DFT results

Q: What does r2SCAN+rVV10 give for CrTaSe4 (#10)?
A: The average partial charge on chromium by Bader partitioning is 1.23 e, the average partial charge on tantalum by Bader partitioning is 1.91 e and the average partial charge on selenium by Bader partitioning is -0.78 e.

Task: estimate the DFT-r2SCAN result for Tl2SrV2O7 (R32).
Answer: m_e* in the ab plane 6.1 mₑ and electron effective mass along c 6.5 mₑ

Task: estimate the DFT-r2SCAN result for ordered Hf0.5Ti0.5O2 (#109).
Answer: Hf 5d orbital occupancy per atom 1.6, DOS-weighted average of E − E_VBM over occupied Hf 5d states -3.59 eV, Ti 3d orbital occupancy per atom 1.9, DOS-weighted average of E − E_VBM over occupied Ti 3d states -3.42 eV, O 2p orbital occupancy per atom 4.9 and DOS-weighted average of E − E_VBM over occupied O 2p states -2.56 eV

Q: What does DFT-r2SCAN give for Cs3K2TcO6 (#12)?
A: The hole mass m_h at 4 degrees from [101] is 2.5 mₑ, the hole mass m_h at 6 degrees from [10−1] is 13 mₑ and the hole eff. mass (b direction) is 37 mₑ.